Within PBEsol, C14 Mn2Nb is found to have a calculated band gap of 0.0 eV.